Calculated properties

4H-carborundum (P6_3mc), Hg dopant on a Si site (Hg_Si), 4H polytype, charge +1, spin 3/2, on the hexagonal site of Si, about C3v symmetry, nucleus: Si with 4 C at 1.86 to 1.88 Å, 1.86 Å from the atom with the most spin, mean of 3 alike, the higher in isotropic coupling's size of 2 such by HSE06 => Voronoi spin population of the atom 0.009 electrons, PAW-sphere s spin population of the atom -0.002 electrons, p-orbital spin population in the atom's PAW sphere -0.004 electrons, atomic d spin population ρd (PAW sphere) 0.009 electrons
monoclinic hafnium(IV) oxide (P2_1/c), La dopant on a Hf site complexed with a Nb dopant on a Hf site (La_Hf–Nb_Hf), charge +2, spin 1, about C1 symmetry, nucleus: Hf with 7 O at 2.02 to 2.51 Å, 6.39 Å from the atom with the most spin by r²SCAN on HSE06 geometries => Voronoi spin population of the atom -0.012 electrons